Computed values

β-Ga2O3 (C2/m) containing Zr_Ga defects at 6.3×10²⁰ cm⁻³ (1.67% of all Ga sites) (periodic array of neutral dopants, site beside 6 O, at the undoped r2SCAN lattice) was studied in r2SCAN (remark: not checked against measurements), where its change in Fermi level penetration into the conduction band caused by the spin–orbit interaction (undoped host, rigid-band model, matched electron concentration) equals 0.000 eV.

Within RPBE, v_{Mo}-mediated Ge_{Mo} diffusion in bcc molybdenum (path: the lowest for long-range travel) is found to have an activation energy for migration of 1.41 eV.